Simulation summary

r2SCAN predicts that Ta2ON2 [Pmn21] has a mean atomic volume of 11.5 Å3/atom. r2SCAN+rVV10 gives Mg5SiP2 [Pmmn] a mean atomic volume of 21.5 Å3/atom.